DFT results

| Compound | System | Functional | Remark | Barrier to polarisation reversal [meV per 4-atom cell] |
|---|---|---|---|---|
| an SnS-type monolayer of Sn2STe (Sn and S above, Sn and Te below) | uniform polarization reversal at fixed lattice | DFT (LDA) | not checked against measurements; the gap closes away from the polar form, so it's sensitive to the k-mesh | 53.22 |